{"compound": "O2 on monolayer palladium supported on titanium (0001) at an oxygen coverage of 3/8 monolayer (oxygen placed away from the pair)", "method": "PET-MAD (a learned potential)", "E_act (O2 diss.) [eV]": 0.00, "energy change on dissociative chemisorption of O2 [eV]": -4.17}
{"compound": "O2 on Zn(0001) at zero precoverage", "method": "PET-MAD (a learned potential)", "E_act (O2 diss.) [eV]": 0.00, "energy change on dissociative chemisorption of O2 [eV]": -5.55}
{"compound": "O2 on an Au monolayer on Hf(0001) with 1/4 ML of preadsorbed O", "method": "PET-MAD (a learned potential)", "E_act (O2 diss.) [eV]": 0.00, "energy change on dissociative chemisorption of O2 [eV]": -4.94}
{"compound": "O2 on Tc(0001) at -4.8% strain, with oxygen at 3/4 ML", "method": "PET-MAD (a learned potential)", "E_act (O2 diss.) [eV]": 0.00, "energy change on dissociative chemisorption of O2 [eV]": -7.45}
{"compound": "O2 on Cr(110) precovered with 3/4 ML O under -3% strain", "method": "PET-MAD (a learned potential)", "E_act (O2 diss.) [eV]": 0.00, "energy change on dissociative chemisorption of O2 [eV]": -6.95}
{"compound": "O2 on Os(0001) at -2% strain, with oxygen at 3/4 ML", "method": "the mean of r2SCAN and BEEF-vdW", "E_act (O2 diss.) [eV]": 0.88, "energy change on dissociative chemisorption of O2 [eV]": -1.93, "Φ before O2 adsorption [eV]": 6.22}
{"compound": "O2 on a clean Zn monolayer on Co(0001)", "method": "PET-MAD (a learned potential)", "E_act (O2 diss.) [eV]": 0.00, "energy change on dissociative chemisorption of O2 [eV]": -5.04}
{"compound": "O2 on K(110) at zero precoverage", "method": "HSE06 (our DFT code, cutoff ev: 320)", "E_act (O2 diss.) [eV]": 0.00, "energy change on dissociative chemisorption of O2 [eV]": -5.17}
{"compound": "O2 on a monolayer of Rh on Ir(111), with oxygen at 1/4 ML", "method": "the mean of r2SCAN and BEEF-vdW", "E_act (O2 diss.) [eV]": 0.00, "energy change on dissociative chemisorption of O2 [eV]": -2.84, "Φ before O2 adsorption [eV]": 5.74}
{"compound": "O2 on Nb(110) at -2% strain, with oxygen at 1/2 ML", "method": "HSE06 (our DFT code)", "E_act (O2 diss.) [eV]": 0.091, "energy change on dissociative chemisorption of O2 [eV]": -8.24, "Φ before O2 adsorption [eV]": 5.08}
{"compound": "O2 on Re(0001) precovered with 3/4 ML O under -4.8% strain", "method": "r2SCAN (VASP)", "E_act (O2 diss.) [eV]": 0.46, "energy change on dissociative chemisorption of O2 [eV]": -5.94, "Φ before O2 adsorption [eV]": 6.41}
{"compound": "O2 on Os_ML/Ni(111) (ε = +7%, θO = 3/4 ML)", "method": "BEEF-vdW (Quantum ESPRESSO)", "E_act (O2 diss.) [eV]": 0.84, "energy change on dissociative chemisorption of O2 [eV]": -2.41}
{"compound": "O2 on a Rh monolayer on Pt(111) with 1/2 ML of preadsorbed O", "method": "PET-MAD (a learned potential)", "E_act (O2 diss.) [eV]": 0.00, "energy change on dissociative chemisorption of O2 [eV]": -4.95}
{"compound": "O2 on Rh(111) at zero precoverage", "method": "BEEF-vdW (Quantum ESPRESSO)", "E_act (O2 diss.) [eV]": 0.00, "energy change on dissociative chemisorption of O2 [eV]": -3.32, "Φ before O2 adsorption [eV]": 5.26}
{"compound": "O2 on a Cu monolayer on Ir(111) with 1/2 ML of preadsorbed O", "method": "PET-MAD (a learned potential)", "E_act (O2 diss.) [eV]": 0.00, "energy change on dissociative chemisorption of O2 [eV]": -2.02}
{"compound": "O2 on the Zr(0001) surface with 1/2 monolayer of preadsorbed oxygen", "method": "the mean of r2SCAN and BEEF-vdW", "E_act (O2 diss.) [eV]": 0.00, "energy change on dissociative chemisorption of O2 [eV]": -10.9, "Φ before O2 adsorption [eV]": 4.22}
{"compound": "O2 on W(110), with oxygen at 3/4 ML", "method": "BEEF-vdW (VASP)", "E_act (O2 diss.) [eV]": 0.00, "energy change on dissociative chemisorption of O2 [eV]": -6.84, "Φ before O2 adsorption [eV]": 6.20}
{"compound": "O2 on Pd(111) at zero precoverage", "method": "the mean of r2SCAN and BEEF-vdW", "E_act (O2 diss.) [eV]": 0.00, "energy change on dissociative chemisorption of O2 [eV]": -2.33, "Φ before O2 adsorption [eV]": 5.37}
{"compound": "O2 on the Sc(0001) surface with 1/2 monolayer of preadsorbed oxygen", "method": "the mean of r2SCAN and BEEF-vdW", "E_act (O2 diss.) [eV]": 0.00, "energy change on dissociative chemisorption of O2 [eV]": -13.0, "Φ before O2 adsorption [eV]": 3.38}
{"compound": "O2 on the Be(0001) surface with 3/4 monolayer of preadsorbed oxygen", "method": "PET-MAD (a learned potential)", "E_act (O2 diss.) [eV]": 0.00, "energy change on dissociative chemisorption of O2 [eV]": -10.4}
{"compound": "O2 on Co(0001), with oxygen at 3/8 ML, away from the pair", "method": "BEEF-vdW (Quantum ESPRESSO)", "E_act (O2 diss.) [eV]": 0.00, "energy change on dissociative chemisorption of O2 [eV]": -2.50, "Φ before O2 adsorption [eV]": 6.37}
{"compound": "O2 on O-precovered Pt(111) (θO = 3/8 ML, O away from the pair)", "method": "HSE06 (VASP)", "E_act (O2 diss.) [eV]": 1.2, "energy change on dissociative chemisorption of O2 [eV]": -0.183, "Φ before O2 adsorption [eV]": 6.25}
{"compound": "O2 on Au(111) at +3% strain, bare", "method": "PET-MAD (a learned potential)", "E_act (O2 diss.) [eV]": 0.00, "energy change on dissociative chemisorption of O2 [eV]": -2.03}
{"compound": "O2 on a clean Au monolayer on Nb(110)", "method": "PET-MAD (a learned potential)", "E_act (O2 diss.) [eV]": 0.00, "energy change on dissociative chemisorption of O2 [eV]": -1.54}